Computed values

We ran DFT (LDA) on La:ZrO2 in the antipolar Pbca phase, 6.25 cation% La, with compensating V_O on 1.56% of O sites (stress-free, one quasi-random Zr30La2O63 cell) (remark: not checked against measurements) and found that its energy relative to the polar Pca21 phase is -6.1 meV per formula unit.
We ran r²SCAN+rVV10//rev-vdW-DF2 on the reaction of adsorbed cyclopentadienyl to give adsorbed CHCHCHCHCH on the (111) surface of iridium (remark: not checked against measurements) and found that its reaction energy (each species adsorbed separately) is 0.09 eV.
We ran DFT-HSE06 on N occupying the oxygen site in amorphous 4:1:1 In-Ga-Zn oxide (at an O site originally bonded to In at 2.05 Å, In at 2.18 Å, In at 2.26 Å, In at 2.46 Å) (remark: a learned potential made the glass; not checked against measurements, and a related check on crystals missed; one site in one model) and found that its transition level above valence band (+1/-1) is 1.85 eV.
When the H2O/2OH defect from one additional water molecule in amorphous In-Ga-Zn-O (cation composition 1:3:6) (at a site beside a void where it rests at charge 0 as two hydroxyls, with O bonded to Zn at 1.96 Å, Zn at 2.01 Å, Zn at 2.08 Å, and O bonded to Zn at 1.96 Å, Zn at 1.97 Å, Fermi level at the conduction band minimum, against water vapour) is calculated with DFT-HSE06 (remark: a learned potential made the glass; not checked against measurements, and a related check on crystals missed; without dispersion; one site in one model), the formation energy (charge 0) is -1.25 eV.
When a Zn atom (bonded to 4 O; 3.84 Å from the defect) at an O vacancy (charge 0; the missing O was bonded to 2 In and 2 Zn; nearest metals Zn at 1.5 Å, In at 1.9 Å, In at 2.4 Å, Zn at 2.6 Å and Zn at 3.0 Å) in amorphous In-Zn oxide (In:Zn = 1:3) is calculated with HSE06 on r²SCAN geometries (remark: such values missed their lab check; a learned potential made the glass; it may ionize in a larger cell; includes a lasting rearrangement of the glass), the quadrupole coupling C_Q of ⁶⁷Zn is 20.0 MHz.
We ran r²SCAN + spin-orbit coupling on CaRh2B2 (Fddd) (r2SCAN structure, axes a < b < c) and found that its mean Fermi velocity is 4.65 ×10⁵ m/s.
When HCHO/NiAl(110) with mixed Al/Ni termination is calculated with r²SCAN+rVV10//rev-vdW-DF2 (remark: the same calculation in rev-vdW-DF2 missed its lab check), the adsorption energy (negative if bound) is -1.40 eV and the formation energy (against CH4(g), H2O(g) and H2(g)) is 1.21 eV.
When the Hf–F complex (HfSi–FO) in alpha-quartz SiO2 (P3_221) (charge +1, C1 symmetry, local vibrational mode: the only one found about its light atoms, mainly a stretch of Si-F, in a phonon gap) is calculated with RPBE at r²SCAN's lattice (remark: its lab check passed, but had no case like this; further local modes may be missing), the harmonic wavenumber is 902 cm-1.
When ZrNiH3 (Cmcm) (r2SCAN structure, axes a < c < b) is calculated with r²SCAN + spin-orbit coupling, the mean Fermi velocity is 4.63 ×10⁵ m/s.
We ran rev-vdW-DF2 on the reaction H2O* + O* → 2 OH* on W(110) (remark: this method missed its lab check; a lower minimum lies just before the saddle) and found that its activation barrier from the separately adsorbed reactants is 0.37 eV.
When CHC_ads on ruthenium (10-11) is calculated with RPBE//rev-vdW-DF2 (remark: the same calculation in rev-vdW-DF2 missed its lab check), the formation energy (against CH4(g) and H2(g)) is 2.25 eV.
We ran DFT-r2SCAN on an O atom (neighbours Zn at 2.00 Å (which has 4 O), In at 2.19 Å (6 O), In at 2.23 Å (4 O), In at 2.25 Å (6 O); 3.45 Å from the defect) at an O vacancy (charge +1; the missing O was bonded to 1 In, 1 Ga and 1 Zn; nearest metals In at 1.9 Å, Zn at 2.3 Å, Ga at 2.6 Å, In at 3.0 Å and In at 3.2 Å) in a-In–Ga–Zn–O with cation ratio In:Ga:Zn = 2:3:1 (remark: a learned potential made the glass; this form is never the stable one in HSE06) and found that its net s spin on the atom (in its PAW sphere) is 0.006 electrons and its net p spin on the atom (in its PAW sphere) is 0.040 electrons.